Calculations on the Sc3AlN4 (010) surface [No. 12] (4.6 Å slab) with GGA-PBEsol yield an ionization potential of 3.6 eV.

Calculations on the (010) surface of BaNCSCl [P21/m] (4.6 Å film) with HSE06@PBE yield an ionization potential of 7.2 eV.

With r²SCAN, we obtain for the wolframite-type ScTaO4 (010) surface (17.0 Å slab) an ionization potential of 7.3 eV.

With rSCAN, we obtain for a sheet of Mo3SeS2Te3 (remark: doubtful) an ionization potential of 4.7 eV.